Simulation summary

F on O's site next to La on Hf's site in HfO2 (Pca21) (charge +1, spin 1/2, on the O site with 3 Hf at a mean 2.10 Å, about C1 symmetry, nucleus: La with 7 O at 2.29 to 2.97 Å and 1 F at 2.46 Å, part of the defect, 2.31 Å from the atom with the most spin) was studied in HSE06 (remark: a lower, rearranged state exists; the electron may be partly the host's own), where its integrated spin magnetization in the atom's Voronoi volume equals 0.033 electrons, its spin-up minus spin-down s occupation in the atom's PAW sphere equals 0.004 electrons, its atomic p spin population ρ$_{p}$ (PAW sphere) equals 0.019 electrons, its N$_{d}$↑ − N$_{d}$↓ in the atom's PAW sphere equals 0.008 electrons and its N$_{f}$↑ − N$_{f}$↓ in the atom's PAW sphere equals 0.005 electrons. The $\mathrm{Sc_{Si}}$–$\mathrm{Be_{Si}}$ complex in 4H-silicon carbide (4H polytype, charge -2, spin 1/2, on the hexagonal site of Si and the quasi-cubic site of Si, about Cs symmetry, nucleus: Sc with 5 C at 2.10 to 2.79 Å, part of the defect, 2.11 Å from the atom with the most spin) was studied in HSE06, where its integrated spin magnetization in the atom's Voronoi volume equals 0.104 electrons, its spin-up minus spin-down s occupation in the atom's PAW sphere equals 0.008 electrons, its atomic p spin population ρ$_{p}$ (PAW sphere) equals 0.031 electrons and its N$_{d}$↑ − N$_{d}$↓ in the atom's PAW sphere equals 0.099 electrons.